Calculated properties

r2SCAN + T-matrix and Boltzmann transport run on diamond-cubic Ge (Fd-3m), W on Ge's site, neutral, 2 unpaired electrons, 1e20 defects/cm³ (remark: this method missed its lab check; leaves out scattering by the defect's spin or reorientation) finished: average mass-only phonon-defect scattering rate at 0.5 THz = 0.027 ns⁻¹, average mass-only phonon-defect scattering rate at 1 THz = 0.62 ns⁻¹, average mass-only phonon-defect scattering rate at 1.5 THz = 8.3 ns⁻¹, average mass-only phonon-defect scattering rate at 2 THz = 58 ns⁻¹, average mass-only phonon-defect scattering rate at 3 THz = 22 ns⁻¹, average mass-only phonon-defect scattering rate at 4 THz = 8.6 ns⁻¹
HSE06 ΔSCF on r2SCAN geometries run on 4H-silicon carbide (P63mc), B incorporated on the Si sublattice complexed with B incorporated on the Si sublattice, 4H polytype, charge 0, on the Si site with 4 C at 1.89 to 1.90 Å, atom: B with 4 C at 1.60 to 1.98 Å, part of the defect (remark: such values missed their lab check, which had only other elements) finished: B 1s core-level binding energy shift relative to substitutional B on the Si site in charge state -1 = 0.51 eV
HISS + transition-state theory with r2SCAN prefactors run on interstitially incorporated H2 molecule in amorphous gallium-zinc oxide (Ga:Zn molar ratio of 2:1), mean over near-void sites (remark: a learned potential made the glass; not checked against measurements) finished: lg of the lowest-barrier H2 hop rate in s⁻¹ at 100 °C and charge 0 = 1.1, lg of the lowest-barrier H2 hop rate in s⁻¹ at 250 °C and charge 0 = 4.3, lg of the lowest-barrier H2 hop rate in s⁻¹ at 400 °C and charge 0 = 6.0
PW6B95-D3(BJ)//ωB97X-D3(BJ) run on intermediate of the gas-phase reaction Ru(C2H5)Cp(CO)2 + B(OH)(OSiH3)2 → Ru(OB(OSiH3)2)Cp(CO)2 + C2H6, singlet, whose only reacting bonds are the old Ru-C and the new H-C; second reactant: a molecular model of boron's hydroxyl; surface modeled: silica (remark: not checked against measurements) finished: enthalpy change from the free reactants at 298 K = 143.4 kJ mol⁻¹
r2SCAN+rVV10 run on homoepitaxial Nb adatom on Nb(110) (remark: functionals disagree on its spin) finished: closest Nb separation at the diffusion saddle point (lowest-barrier hop) = 2.47 Å, vertical distance above the clean surface's outermost atom at the saddle of the minimum-barrier hop = 1.86 Å, Bader charge at the saddle point of the lowest-barrier hop = -0.05 e, unsigned Hirshfeld spin moment of the adatom in the transition state for the easiest hop = 1.23 μ_B
DFT (r2SCAN) run on β-silicon nitride (P63/m), As incorporated on the Si sublattice, total magnetic moment 1 μB for q = -4 and 0 μB for q = -5 (remark: it has rearranged away from the named sites; one charge is never the lowest (negative U); an unsure charge correction; such values missed their lab check) finished: reorganization energy in charge state -4, from the optimized geometry of charge state -5 = 0.86 eV, electron–phonon coupling strength (Huang–Rhys factor) in charge state -4, from the geometry of charge state -5 = 22, accepting-mode phonon energy ħΩ for charge state -4, along the -4/-5 configuration coordinate = 32 meV, reorganization energy in charge state -5, from the optimized geometry of charge state -4 = 1.24 eV, electron–phonon coupling strength (Huang–Rhys factor) in charge state -5, from the geometry of charge state -4 = 24, accepting-mode phonon energy ħΩ for charge state -5, along the -4/-5 configuration coordinate = 46 meV
r2SCAN+rVV10 on rescaled r2SCAN geometries run on TiSi (titanium monosilicide) (Pnma), B trapped at a vacancy of Si, vacancy creation plus B insertion beside 2 Si and 7 Ti, B2H6 dissociating to supply B and give off H2, removed Si at the pure element's chemical potential (remark: not checked against measurements) finished: E_sol (no ZPE) = 0.58 eV, ZPE-corrected solution energy (ZPE from r2SCAN) = 0.21 eV
DFT (PBEsol) run on Q³ α-cristobalite SiO2(101) surface (4.9 SiOH nm⁻²), band of the bend of CH bonded to two C (mixed with the skeletal bend at C bonded to two C and Si; the 6th highest in wavenumber of 7 such; one mode per cell) at the reacting site after the step O-H* + SiPh(OMe)3 → O-SiPh(OMe)2* + MeOH, simulation cell of 1.6 nm² (remark: such values missed their lab check in r2SCAN+rVV10; the product may have lower forms) finished: harm. freq. = 730 cm-1
r2SCAN+rVV10//rev-vdW-DF2 run on AlFI on Al/Ni-terminated NiAl(110) (remark: the same calculation in rev-vdW-DF2 missed its lab check) finished: reaction energy to form it from solid aluminum and gaseous HF, HI and H2 = -3.94 eV
DD-r2SCAN run on diamond cubic Si (Fd-3m), vanadium (V, which isn't a vacancy) on Si's site, net spin 1 μB at charge 0 and 2 μB at charge -1 (remark: the spin is unsure; such barriers missed their lab check, and real ones can be far lower) finished: height of the crossing point above the initial-state minimum in the configuration coordinate diagram, hole capture at q = -1 = 0.27 eV, Marcus barrier for valence-band hole capture by the -1 charge state = 0.24 eV
RPBE//rev-vdW-DF2 run on CH2CNH adsorbed on Si-terminated TaSi2(10-12) (remark: the same calculation in rev-vdW-DF2 missed its lab check on binding energies) finished: adsorption free energy in the harmonic approximation at 200 °C and 10 Pa = 0.03 eV, adsorption free energy in the harmonic approximation at 300 °C and 10 Pa = 0.32 eV, adsorption free energy in the harmonic approximation at 400 °C and 10 Pa = 0.61 eV
scalar-relativistic r2SCAN run on an isolated pair of neutral La and Au atoms, lowest electronic state found, positive if the Au end is positive finished: dipole moment at a separation of 1.5 Å = -7.46 D, dipole moment at a separation of 1.6 Å = -7.68 D, dipole moment at a separation of 1.8 Å = -7.70 D, dipole moment at a separation of 2 Å = -3.06 D, dipole moment at a separation of 2.2 Å = -0.80 D, dipole moment at a separation of 2.4 Å = -1.59 D
r2SCAN+rVV10 run on AlMe2Cl on the (111) face of bare Pt, molecularly adsorbed at 0.94 per nm² (remark: this method missed its lab check; partly dissociated, with a bond stretched by over 18%) finished: ΔE_ads relative to ½ [Al(CH3)2Cl]2(g) = -2.00 eV
ωB97M-V//ωB97X-D3(BJ) run on abstraction Ga(CH3)3(g) + H(g) → Ga(CH2)(CH3)2(g) + H2(g) (remark: this method missed its lab check on activation energies) finished: 298 K activation enthalpy for the doublet channel measured from the separated-reactant asymptote = 31.5 kJ mol⁻¹
HSE06 on r2SCAN geometries run on amorphous InGaZnO4 (cooled at 270 K/ps), O atom (bonded to 2 In and 1 Ga at 1.82 to 2.21 Å), defect-free, quenched sample 7 (remark: such values missed their lab check; a learned potential made the glass) finished: nuclear quadrupole coupling constant C_Q of ¹⁷O = 4.04 MHz
DFT (r2SCAN) run on amorphous indium gallium zinc oxide with an atomic ratio of In:Ga:Zn = 1:1:4, O atom (bonded to 3 Zn; 1.90 Å from the defect) at interstitial H (charge +1; as a hydroxyl; nearest metals Zn at 2.3 Å, Zn at 2.4 Å, Zn at 2.4 Å, Zn at 2.6 Å and Zn at 2.7 Å) (remark: not checked against measurements; a learned potential made the glass; includes a lasting rearrangement of the glass; without the cell's charged background, about 0.2 eV higher per unit of positive charge; with the core hole its sign may differ) finished: ΔEB(O 1s, initial state) with respect to the pristine-film O average = -0.69 eV, ΔEB(O 1s, initial state) with respect to the same site in the defect-free cell = -0.21 eV